DFT results

Calculations on NiVO3 in R-3, rhombohedral with MACE-MPA-0 (machine-learned potential) yield a lowest optical phonon at the zone centre (negative if imaginary) of -41.08 cm⁻¹.

With EAM (force field), we obtain for Pd5Au in P4/mmm, tetragonal a lowest optical phonon at the zone centre (negative if imaginary) of 56.23 cm⁻¹.

With SevenNet-0 (machine-learned potential), we obtain for Mo2CoGe in F-43m, cubic a lowest optical phonon at the zone centre (negative if imaginary) of -44.88 cm⁻¹.

Calculations on Ba4PbO5 in I4/m with MACE-MPA-0 (machine-learned potential) yield a lowest optical phonon at the zone centre (negative if imaginary) of -223.1 cm⁻¹.

With DFT-PBEsol, we obtain for IrAuS4 in P2/m a lowest optical phonon at the zone centre (negative if imaginary) of 73.99 cm⁻¹.

Calculations on Au3AsSe3 in R3c, rhombohedral with SevenNet-l3i5 (machine-learned potential) yield a lowest optical phonon at the zone centre (negative if imaginary) of 27.51 cm⁻¹.

Calculations on Ni2AuZn in P4/mmm, tetragonal with PET-OMat-S (machine-learned potential) yield a lowest optical phonon at the zone centre (negative if imaginary) of 102.4 cm⁻¹.

Calculations on ordered Mn2Ga0.5In0.5 in Cmmm, orthorhombic with SevenNet-l3i5 (machine-learned potential) (remark: doubtful: it relaxed to a cell whose proportions differ from the given one's by over 8%) yield a lowest optical phonon at the zone centre (negative if imaginary) of 82.46 cm⁻¹.